r2SCAN predicts that beryllium-substituted bulk GaN in the graphite-like hexagonal phase (sheets held planar, 6.25% of cations substituted, compensated by removing 2.08% of the nitrogen) (stress-free, one quasi-random Ga45Be3N47 cell) (remark: not checked against measurements) has a relative energy (wurtzite phase = 0) of 452.2 meV per formula unit.

r2SCAN gives rs-GaN with 8.33 cation% Mg and 8.33 cation% Hf (stress-free, one quasi-random Ga40Mg4Hf4N48 cell) (remark: the same calculation in r2SCAN+rVV10 missed its lab check) a relative energy (wurtzite phase = 0) of 677.8 meV per formula unit.

r2SCAN+rVV10 predicts that zinc blende Al0.75Sc0.25N with P on 8.33% of the anion sites (stress-free, one quasi-random Al36Sc12P4N44 cell) (remark: not checked against measurements) has a relative energy (wurtzite phase = 0) of 110.2 meV per formula unit.

PBEsol predicts that Sc-substituted AlN in the zinc blende structure, with a Sc cation site fraction of 33.3% (stress-free, one quasi-random Al32Sc16N48 cell) (remark: not checked against measurements) has a relative energy (wurtzite phase = 0) of 112.0 meV per formula unit.

LDA gives In-substituted GaN in the zinc blende structure, with an In cation site fraction of 33.3% (stress-free, one quasi-random Ga32In16N48 cell) (remark: not checked against measurements) a relative energy (wurtzite phase = 0) of 8.0 meV per formula unit.

r2SCAN+rVV10 predicts that beryllium-substituted bulk AlN in the graphite-like hexagonal phase (sheets held planar, 6.25% of cations substituted, compensated by removing 2.08% of the nitrogen) (stress-free, one quasi-random Al45Be3N47 cell) (remark: not checked against measurements) has a relative energy (wurtzite phase = 0) of 182.8 meV per formula unit.

LDA gives zinc blende ZnO with uncompensated vacancies on 6.25% of the O sites (stress-free, Zn48O45 cell) (remark: not checked against measurements) a relative energy (wurtzite phase = 0) of 12.6 meV per formula unit.